Compound, Case, Method, Remark, Result
SrTiO3-based perovskite alloy with 1 Y on the Ti sublattice and 1 F on the O sublattice per 8 formula units, "lowest arrangement found, stress-free, space group P1, pseudocubic axes a ≤ b ≤ c", LDA, "the same calculation in r2SCAN+rVV10 missed its lab check; the cell is polar, so this may be a frozen ferroelectric's response; omits the quantum motion that keeps real SrTiO3 non-polar", wavenumber of the soft transverse optical phonon polarised along a 201 cm-1; wavenumber of the soft transverse optical phonon polarised along b 212 cm-1; soft-mode wavenumber along c 142 cm-1; soft-mode dielectric strength normalised to the sum over all polar phonons (E ∥ a) 0.30; fractional soft-mode contribution to ε_ion along b 0.27; proportion of the ionic dielectric response along c arising from the soft phonon 0.13
a-Si3N4 with an areal density of 4.3 per nm² for NH2 and 4.3 per nm² for NH, "reaction [C5HF6O2]* + Hf(NMe2)4 → NMe2* + [C5HF6O2]Hf(NMe2)3 (Hf(NMe2)4 = tetrakis(dimethylamido)hafnium) at a full inhibitor layer of hexafluoroacetylacetone (enol) (bound by Hhfac + NH2* → C5HO2F6* + NH3; 1.7 per nm²), 1.16 nm² cell, gas at 10 Pa", transition-state theory on r2SCAN+rVV10, not checked against measurements; its edge-sharing tetrahedra may be unusually reactive; one patch of a glass that a learned potential made; the slab has a lower form; with estimated vibrations, "lg(A/s⁻¹) for the forward reaction of the adsorbed reactant, T = 250 °C 8.6; lg(k/s⁻¹) for the reaction starting from the adsorbed state, 250 °C -10.5"
amorphous In-Ga oxide (In:Ga = 1:1), "O atom (bonded to 2 In and 1 Ga; to 3 In and 1 Ga without the defect; 2.29 Å from the defect) at an O vacancy holding one H (charge +1; as H on metal; the missing O was bonded to 3 In; nearest metals In at 2.0 Å, In at 2.2 Å, In at 2.5 Å, Ga at 3.4 Å and In at 3.4 Å)", HSE06 on r2SCAN geometries, such values missed their lab check; a learned potential made the glass, ¹⁷O NMR quadrupolar coupling parameter C_Q 4.36 MHz
the reaction iPr-dad* → 2 CH3CH(CH3)NCH* on Al/Co-terminated CoAl(110), "iPr-dad: 1,4-diisopropyl-1,4-diazabutadiene", optB88-vdW//rev-vdW-DF2, not checked against measurements, ΔE of reaction with adsorbates at infinite separation -0.53 eV
hydroxylated (-111) surface of monoclinic HfO2 with 2.3 terminal and 2.3 bridging OH groups per nm², "Hf atom (in C2H6HfO2; bonded to 2 O, and to 3 O of the surface) of the adsorbed product of the step O-H* + O-Hf(OMe)3* → (O)2Hf(OMe)2* + MeOH (earlier: Hf(OMe)4 monomer binds at O-H and loses OMe as MeOH), coverage 0.76 per nm²", r2SCAN ΔSCF on r2SCAN+rVV10 geometries, "its lab check passed, but had no case like this; its calibration, in a metal, may not carry over; the product may have lower forms; less sure for a transition metal in a compound", Hf 4f7/2 XPS binding energy referred to the vacuum level of the surface before adsorption and calibrated to a single measured peak 21.09 eV
V_O with added H near the a-HfO2/a-In3GaZn2O8 interface, 0.5 Å into the amorphous In3GaZn2O8 from interface 1, r2SCAN, one site in one model; the passivant doesn't stay bonded at the defect; the same calculation in HSE06 missed its lab check, "E(+3/+1) − E_V, with E_V of amorphous In3GaZn2O8 0.73 eV"
non-polar orthorhombic (Pbcn) Hf0.5Zr0.5O2 with Sn on 6.25% of the cation sites and uncompensated vacancies on 3.12% of the O sites, "stress-free, one quasi-random Hf15Zr15Sn2O62 cell", HSE06 on r2SCAN+rVV10 geometries, not checked against measurements, "ΔE_HOMO relative to the polar Pca2_1 phase, aligned at the anions 1.18 eV; conduction-band-minimum shift from the polar Pca21 phase's value, anion-aligned 0.19 eV"
amorphous In-Ga-Zn oxide (In:Ga:Zn = 3:1:2), "O atom (bonded to 2 In and 1 Ga; 3.32 Å from the defect) at interstitial H (charge +1; as a hydroxyl; nearest metals Zn at 2.4 Å, In at 2.5 Å, Ga at 2.6 Å, Ga at 2.9 Å and In at 2.9 Å)", LAK on r2SCAN geometries, such values missed their lab check; a learned potential made the glass; includes a lasting rearrangement of the glass, ¹⁷O NMR quadrupolar coupling parameter C_Q 4.40 MHz